Crystal, Space group, Functional, Remark, Formation energy referenced to the P4/mmm phases of Pt2CuAl and Ru2CuAl [meV/atom]
RuPtCuAl, "Pmmm, no. 47", MACE-MPA-0 (machine-learned potential), doubtful: the cell and its end members may not have kept one structure, -14.91
Ru3PtCu2Al2, "Fmmm, no. 69", BEEF-vdW, doubtful: the cell and its end members may not have kept one structure, 16.50
RuPt3Cu2Al2, "Fmmm, no. 69", r²SCAN, doubtful: the cell and its end members may not have kept one structure, 24.05